First-principles data

When one impact of a neutral 15 eV Ar atom on restructured bare β-Si3N4(0001) surface (incident along the normal, aimed at a point 0.1 Å from the highest Si atom, on a line that passes 0.10 Å from Si 0.6 Å below the top and 1.66 Å from N at the top, slab at 0 K, at the moment of the greatest force on the projectile) is calculated with r2SCAN (remark: not checked against measurements; one trajectory, not a mean), the potential energy with respect to the substrate at rest and the projectile at infinite separation is 9.14 eV. When one impact of a neutral 25 eV Ar atom on fluorinated monoclinic HfO2(-111), with 18.3 F per nm², after adding 3.1 HF per nm² (straight down the normal, aimed 1.60 Å off the F atom sitting 2.5 Å below the top and 0.76 Å off the F atom sitting 3.6 Å below the top, slab at 0 K, at the point of strongest force on the projectile) is calculated with r2SCAN+rVV10 on r2SCAN geometries (remark: not checked against measurements; one trajectory, not a mean), the potential energy with respect to the substrate at rest and the projectile at infinite separation is 8.83 eV. We ran r2SCAN on one impact of a neutral 25 eV Xe atom on Si(100)-(2×1), with one Cl on each dimer atom (incident along the normal, on a line that passes 1.91 Å from Si 1.2 Å below the top and 0.14 Å from Si 2.5 Å below the top, slab at 0 K, at the moment of the greatest force on the projectile) (remark: not checked against measurements; one trajectory, not a mean) and found that its potential energy with respect to the substrate at rest and the projectile at infinite separation is 9.38 eV.